{"formula": "Pt2Cu3", "sg": "R-3m", "case": "+2.4% biaxial strain parallel to (0001), zero out-of-plane strain", "xc": "SevenNet-l3i5 (machine-learned potential)", "remark": "without LO-TO splitting", "highest optical phonon frequency at Γ [cm-1]": 231}
{"formula": "Sc2TiO5", "sg": "Cmc21", "xc": "rigid-ion Morse (force field)", "softest optical mode frequency at q = 0 (negative if unstable) [cm-1]": 110.6}
{"formula": "Sc5Y3N8", "sg": "P4mm", "xc": "r2SCAN+D3(BJ)-ATM", "average electron effective mass [m_e]": 0.26}
{"formula": "2H-carborundum", "case": "under +4.5% shear between [1-100] and [11-20]", "xc": "r2SCAN+D4", "softest optical mode frequency at q = 0 (negative if unstable) [cm-1]": 267.2, "mean clamped-ion dielectric constant": 6.591, "polarization-averaged long-wavelength refractive index": 2.567, "lab value": "unstrained SiC (2H, P63mc): electronic permittivity 6.84 (along c), refractive index 2.6686 (at 500 nm)"}
{"formula": "La2O3", "sg": "R-3c", "xc": "r2SCAN", "formation enthalpy [eV atom⁻¹]": -3.63, "lab value": "La2O3 (A-type, P-3m1): formation enthalpy -1794 kJ/mol"}
{"formula": "Ga2SiSe", "sg": "I-42d", "xc": "SevenNet-l3i5 (machine-learned potential)", "formation enthalpy [eV atom⁻¹]": -0.21}
{"formula": "Pt5Zn", "sg": "C2/m", "xc": "rVV10", "remark": "doubtful: it includes the strain energy of another functional's geometry", "formation enthalpy [eV atom⁻¹]": -0.16}
{"formula": "Ti2Cu3Ga", "sg": "R-3m", "case": "cell parameters taken from Sc2Cu3Ga", "xc": "r2SCAN", "mean distance to the closest neighbouring atom [Å]": 2.666, "average distance from the Ti site to its 16 nearest neighbors [Å]": 2.999}
{"formula": "SnGe2SiO8", "sg": "P2/m", "xc": "HSE06", "volume [Å³ per atom]": 9.5}
{"formula": "Zr3IrAu2Zn3", "sg": "P-62m", "xc": "BEEF-vdW", "near-Fermi-level density of states (DOS, window half-width ≈ 0.2 eV) [states/eV per atom]": 0.701}
{"formula": "D019 Fe3Sn", "case": "+1% strain along [1-100], no Poisson relaxation", "xc": "r2SCAN", "computed band gap [eV]": 0.00}
{"formula": "MgScTi", "sg": "P3m1", "xc": "r2SCAN", "formation enthalpy [eV atom⁻¹]": 0.09}